otherwise clean Si(001)-2×1, with its top layer of Ge, reaction H* + H* → H2(g) (recombinative desorption) at the two atoms of one dimer (Ge-H and Ge-H), 2.36 nm² cell / transition-state theory on r2SCAN+rVV10 (remark: this method missed its lab check on barriers; a higher saddle may lie on the way; other bonds change too; the surface rearranged as it relaxed) / log k (base 10, s⁻¹), 400 °C: -0.9 / log k (base 10, s⁻¹), 600 °C: 2.5 / log k (base 10, s⁻¹), 800 °C: 4.6 / log k (base 10, s⁻¹), 1000 °C: 6.0
SiO2(101) surface (α-cristobalite) bearing 4.9 OH/nm² as single silanols, reaction O-WF5* + GeH4 → O-WHF4* + GeH3F (ligand swap with a co-reactant; following O-H* + WF6 → O-WF5* + HF; the grafted W is bonded to one O of the surface), surface cell area 1.63 nm² / transition-state theory on HSE06-D3(BJ)//r2SCAN+rVV10 (remark: not checked against measurements; the products lie above the transition state) / lg(k/s⁻¹), adsorbed state → TS, at 300 °C: -1.7 / lg(k/s⁻¹), adsorbed state → TS, at 400 °C: 0.1
hydroxylated rutile-SnO2(110) carrying 4.7 terminal OH nm⁻² and 4.7 bridging OH nm⁻², reaction O-H* + O-InMe2* → (O)2InMe* + CH4 (later ligand exchange; following O-H* + InMe3 → O-InMe2* + CH4; the grafted In is bonded to one O and one OH of the surface), surface cell area 1.29 nm² / transition-state theory on RPBE//r2SCAN+rVV10 (remark: r2SCAN+rVV10 missed its lab check on barriers; sensitive to the slab's thickness) / log k (base 10, s⁻¹), 100 °C: -0.2 / log k (base 10, s⁻¹), 200 °C: 2.7 / log k (base 10, s⁻¹), 300 °C: 4.5 / log k (base 10, s⁻¹), 400 °C: 5.9
strained H/GaN(0001) (ε∥ = −3.0%, H-covered away from the active site), reaction CH3* + H* → CH4(g) (recombinative desorption) at two neighbouring top atoms (Ga-CH3 and Ga-H), H adatoms at 0.75 per surface atom, 0.99 nm² cell / transition-state theory on r2SCAN+rVV10 (remark: this method missed its lab check on barriers) / log k (base 10, s⁻¹), 700 °C: 0.1 / log k (base 10, s⁻¹), 900 °C: 2.3 / log k (base 10, s⁻¹), 1100 °C: 3.9
otherwise clean Si0.25Ge0.75(001)-2×1, strained to the lattice of Si (−3.0%), reaction Cl* + H* → HCl(g) (recombinative desorption) at the two atoms of one dimer (Si-Cl and Si-H), 2.36 nm² cell / transition-state theory on RPBE//r2SCAN+rVV10 (remark: r2SCAN+rVV10 missed its lab check on barriers; one random arrangement of the alloy; the products lie above the transition state; the saddle may be that of another motion) / log k (base 10, s⁻¹), 300 °C: -4.9 / log k (base 10, s⁻¹), 400 °C: -2.0 / log k (base 10, s⁻¹), 500 °C: 0.2
clean β-Ga2O3(010) surface, ligand transfer O* + COCl2 → O-COCl* + Cl*, which hands Cl to a top Ga atom (originally bonded to 3 O), surface unit cell of 1.37 nm² / transition-state theory on HSE06-D3(BJ)//r2SCAN+rVV10 (remark: not checked against measurements; the surface is metastable, as it has a lower form) / log10 of the rate coefficient in s⁻¹ for crossing the activation barrier from the adsorbed state, 150 °C: 8.4 / log10 of the rate coefficient in s⁻¹ for crossing the activation barrier from the adsorbed state, 250 °C: 9.1 / log10 of the rate coefficient in s⁻¹ for crossing the activation barrier from the adsorbed state, 350 °C: 9.6
clean Si0.75Ge0.25(001)-2×1, strained to the lattice of Si (−1.0%), reaction B (adatom) + Si (top layer) → B (top layer) + Si (adatom) (an adatom's exchange into the top layer), 2.36 nm² cell / transition-state theory on r2SCAN+rVV10 (remark: not checked against measurements; one random arrangement of the alloy) / log k (base 10, s⁻¹), 400 °C: 5.5 / log k (base 10, s⁻¹), 600 °C: 7.2 / log k (base 10, s⁻¹), 800 °C: 8.4 / log k (base 10, s⁻¹), 1000 °C: 9.1
(2×1)-reconstructed Si(100) carrying one F on every dimer atom, etch step (*Ge)SiF3 + *Ge-F → *Ge + *Ge + SiF4(g) (SiF4 leaving, with a neighbour's F; once the site has reacted with 2 F2; Ge in place of three of the site's Si neighbours), surface unit cell of 1.18 nm² / transition-state theory on RPBE//r2SCAN+rVV10 (remark: r2SCAN+rVV10 missed its lab check on barriers) / base-10 logarithm of the rate constant over the barrier, in s⁻¹, at 25 °C: 5.4 / base-10 logarithm of the rate constant over the barrier, in s⁻¹, at 250 °C: 8.6 / base-10 logarithm of the rate constant over the barrier, in s⁻¹, at 600 °C: 10.4
amorphous HfO2 with 6.7 F per nm², etch step *HfF5 + *O + HF(g) + H2O(g) → *HfF5-F + *O-H + H2O(g) (HF splitting its H-F bond over HfF5 and O, with H2O as the proton's relay), at a site where one Hf atom starts bonded to F at 1.89, F at 2.06, F at 2.09, F at 2.15, F at 2.16, O at 1.96 Å, 1.19 nm² cell / transition-state theory on RPBE//r2SCAN+rVV10 (remark: not checked against measurements; a barrierless path may exist; a higher saddle may lie on the way; a lower path may exist; one patch of a glass that a learned potential made; one site of one small amorphous model; the products lie above the transition state; the saddle may be that of another motion; the surface is metastable, as it has a lower form) / log10 of the rate coefficient in s⁻¹ for crossing the activation barrier from the adsorbed state, 25 °C: 0.0 / log10 of the rate coefficient in s⁻¹ for crossing the activation barrier from the adsorbed state, 250 °C: 5.9 / log10 of the rate coefficient in s⁻¹ for crossing the activation barrier from the adsorbed state, 600 °C: 9.0
clean (10-10) face of AlN, reaction Ga (adatom) + Al (top layer) → Ga (top layer) + Al (adatom) (an adatom's exchange into the top layer), surface cell area 1.23 nm² / transition-state theory on rev-vdW-DF2//r2SCAN+rVV10 (remark: not checked against measurements) / log k (base 10, s⁻¹), 1100 °C: 3.6 / log k (base 10, s⁻¹), 1350 °C: 5.0 / log k (base 10, s⁻¹), 1600 °C: 6.0
InP(100)-(2×2), ending in P dimers with one H each, etch step *In + *PH + HF(g) + H2O(g) → *In-F + *PH-H + H2O(g) (HF splitting its H-F bond over In and PH, with H2O as the proton's relay), surface unit cell of 1.39 nm² / transition-state theory on RPBE//r2SCAN+rVV10 (remark: not checked against measurements) / log10 of the rate coefficient in s⁻¹ for crossing the activation barrier from the adsorbed state, 25 °C: -1.1 / log10 of the rate coefficient in s⁻¹ for crossing the activation barrier from the adsorbed state, 250 °C: 4.3 / log10 of the rate coefficient in s⁻¹ for crossing the activation barrier from the adsorbed state, 600 °C: 7.2
Mo(110) with a terrace Cl coverage of 0.9 nm⁻², etch step *MoO2Cl + *Cl → MoO2Cl2(g) (the Mo is an adatom, and takes Cl from the terrace), surface unit cell of 1.12 nm² / transition-state theory on r2SCAN+rVV10 (remark: not checked against measurements; a higher saddle may lie on the way; the products lie above the transition state) / base-10 logarithm of the rate constant over the barrier, in s⁻¹, at 25 °C: 1.4 / base-10 logarithm of the rate constant over the barrier, in s⁻¹, at 250 °C: 6.3 / base-10 logarithm of the rate constant over the barrier, in s⁻¹, at 600 °C: 9.0
Cl-covered Si(001)-2×1, reaction C (second layer) + Si (top layer) → C (top layer) + Si (second layer) (direct exchange between the top two layers; the two bonded atoms swap places directly, with no adatom or vacancy to help), surface cell area 2.36 nm² / transition-state theory on HSE06-D3(BJ)//r2SCAN+rVV10 (remark: not checked against measurements) / log k (base 10, s⁻¹), 400 °C: -10.6 / log k (base 10, s⁻¹), 600 °C: -5.1 / log k (base 10, s⁻¹), 800 °C: -1.6 / log k (base 10, s⁻¹), 1000 °C: 0.8
β-Si3N4(0001) surface with 6.0 NH2/nm² and 6.0 NH/nm², reaction N-H* + N-HfCl3* → (N)2HfCl2* + HCl (later ligand exchange; following N-H* + HfCl4 → N-HfCl3* + HCl; the grafted Hf is bonded to one N and three NH2 of the surface), surface cell area 1.50 nm² / transition-state theory on ωB97M-V//r2SCAN+rVV10 (remark: r2SCAN+rVV10 missed its lab check on barriers; the products lie above the transition state) / log k (base 10, s⁻¹), 100 °C: -1.3 / log k (base 10, s⁻¹), 200 °C: 2.0 / log k (base 10, s⁻¹), 300 °C: 4.1 / log k (base 10, s⁻¹), 400 °C: 5.6
clean (11-20) face of AlN, reaction Be (adatom) + Al (top layer) → Be (top layer) + Al (adatom) (an adatom's exchange into the top layer), surface cell area 1.07 nm² / transition-state theory on RPBE//r2SCAN+rVV10 (remark: not checked against measurements) / log k (base 10, s⁻¹), 1100 °C: 9.3 / log k (base 10, s⁻¹), 1350 °C: 9.9 / log k (base 10, s⁻¹), 1600 °C: 10.3
hydroxylated monoclinic ZrO2(-111) with 4.5 bridging OH/nm², reaction O-Zr(NMe2)3* + H2O → O-Zr(NMe2)2(OH)* + HNMe2 (co-reactant's ligand exchange; following O-H* + Zr(NMe2)4 → O-Zr(NMe2)3* + HNMe2; the grafted Zr is bonded to two O of the surface), surface cell area 1.33 nm² / transition-state theory on RPBE//r2SCAN+rVV10 (remark: r2SCAN+rVV10 missed its lab check on barriers; a higher saddle may lie on the way; the barrier may be largely the molecule's release from another site) / lg(k/s⁻¹), adsorbed state → TS, at 400 °C: 5.1
Rh(111) with a terrace Br coverage of 4.0 nm⁻², etch step *RhBr + *Br → RhBr2(g) (the Rh is an adatom, and takes Br from the terrace), surface unit cell of 0.99 nm² / transition-state theory on r2SCAN+rVV10 (remark: not checked against measurements; a higher saddle may lie on the way; another form of the site takes a further ligand with no barrier; r2SCAN+rVV10's magnetism here may be an artefact; the products lie above the transition state) / base-10 logarithm of the rate constant over the barrier, in s⁻¹, at 25 °C: 10.0 / base-10 logarithm of the rate constant over the barrier, in s⁻¹, at 250 °C: 11.0 / base-10 logarithm of the rate constant over the barrier, in s⁻¹, at 600 °C: 11.5
otherwise clean 2×1-reconstructed Ge(001) under an in-plane strain of +1.5%, reaction SiH2* → SiH* + H* (decomposition of an adsorbed fragment; the group's H moves to a surface Ge atom that is two bonds from its site) bridging the two atoms of one dimer (Ge and Ge), surface cell area 2.64 nm² / transition-state theory on rev-vdW-DF2//r2SCAN+rVV10 (remark: r2SCAN+rVV10 missed its lab check on barriers) / log k (base 10, s⁻¹), 300 °C: 3.3 / log k (base 10, s⁻¹), 400 °C: 4.8 / log k (base 10, s⁻¹), 500 °C: 5.8
clean (10-10) face of InN, reaction Mg (adatom) + In (top layer) → Mg (top layer) + In (adatom) (an adatom's exchange into the top layer), surface cell area 1.61 nm² / transition-state theory on rev-vdW-DF2//r2SCAN+rVV10 (remark: not checked against measurements) / log k (base 10, s⁻¹), 400 °C: 6.7 / log k (base 10, s⁻¹), 550 °C: 7.8 / log k (base 10, s⁻¹), 700 °C: 8.6
YF3(010), ligand transfer F* + BCl3 → Cl* + BFCl2, which hands Cl to a top Y atom (originally bonded to 8 F), 1.66 nm² cell / transition-state theory on HSE06-D3(BJ)//r2SCAN+rVV10 (remark: r2SCAN+rVV10 missed its lab check on barriers; a lower path may exist; the products lie above the transition state; the saddle may be that of another motion) / log10 of the rate coefficient in s⁻¹ for crossing the activation barrier from the adsorbed state, 150 °C: 9.6 / log10 of the rate coefficient in s⁻¹ for crossing the activation barrier from the adsorbed state, 250 °C: 10.1 / log10 of the rate coefficient in s⁻¹ for crossing the activation barrier from the adsorbed state, 350 °C: 10.5
bare wurtzite ZnO(10-10), reaction WF6 → WF5* + F* (dissociative adsorption), 1.34 nm² cell / transition-state theory on r2SCAN+rVV10 (remark: this method missed its lab check on barriers) / lg(k/s⁻¹), adsorbed state → TS, at 100 °C: 8.1 / lg(k/s⁻¹), adsorbed state → TS, at 200 °C: 9.1 / lg(k/s⁻¹), adsorbed state → TS, at 300 °C: 9.8 / lg(k/s⁻¹), adsorbed state → TS, at 400 °C: 10.3
H-passivated Si(001)-2×1, except at the reaction site, with a single subsurface Ga atom just below that site, reaction Si2H6(g) → SiH3* + SiH3* (dissociative adsorption) at the two atoms of one dimer (bare Si and bare Si), surface cell area 2.36 nm² / transition-state theory on r2SCAN+rVV10 (remark: this method missed its lab check on barriers) / lg(k/s⁻¹), adsorbed state → TS, at 800 °C: 10.5 / lg(k/s⁻¹), adsorbed state → TS, at 1000 °C: 10.8
otherwise hydrogen-terminated Si(001) 2x1 surface, reaction Si2H6(g) → SiH3* + SiH3* (dissociative adsorption; SiH3 goes to the As atom and SiH3 to the Si atom) at the two atoms of one dimer (bare Si and bare As), surface cell area 2.36 nm² / transition-state theory on HSE06-D3(BJ)//r2SCAN+rVV10 with a CCSD(T) cluster correction (remark: r2SCAN+rVV10 missed its lab check on barriers) / lg(k/s⁻¹), adsorbed state → TS, at 800 °C: 9.7 / lg(k/s⁻¹), adsorbed state → TS, at 1000 °C: 10.1
clean InN(10-10), reaction Ga (adatom) + In (top layer) → Ga (top layer) + In (adatom) (an adatom's exchange into the top layer), 1.61 nm² cell / transition-state theory on RPBE//r2SCAN+rVV10 (remark: not checked against measurements) / log k (base 10, s⁻¹), 400 °C: 3.2 / log k (base 10, s⁻¹), 550 °C: 4.8 / log k (base 10, s⁻¹), 700 °C: 5.9